According to hybrid DFT (HSE06), MgS2O7 [P1] has a calculated minimum direct band gap of 7.69 eV, a ρ of 2.48 g/cm³ and a ΔE vs. competing phases of 57 meV per atom. According to r2SCAN+U, orthorhombic Cr1 O4 Ti1 [No. 31] (remark: the magnetic order is undecided) has a maximum local magnetic moment of 1.85 μB, a spontaneous magnetization of 0.36 T, an absolute DOS spin polarization at E$_F$ of 100 % and a magnetic energy difference ΔE = E$_{other}$ − E$_{FM}$ (lowest-energy other order) of 0.0 meV per magnetic atom.